Computed values

Formula & Case & Theory & Remark & Integrated s spin density within the atom's PAW sphere [electrons] & p component of the local spin magnetization in the PAW sphere [electrons] & d spin density integrated over the atom's PAW sphere [electrons] \\
\hline
amorphous Ga-Zn oxide (Ga:Zn = 1:2) & Zn atom (neighbours O at 1.93, 2.00 and 2.01 Å; H at 1.82 Å; nearest metal Ga at 2.92 Å; 1.56 Å from the defect) at an O vacancy holding one H (charge 0; as H on metal; the missing O was bonded to 2 Ga and 1 Zn; nearest metals Zn at 1.6 Å, Ga at 2.0 Å, Ga at 2.6 Å, Ga at 3.2 Å and Zn at 3.2 Å) & HSE06 on r²SCAN geometries & a learned potential made the glass; it may ionize in a larger cell; this form is never the stable one in HSE06 & 0.004 & 0.003 & 0.001 \\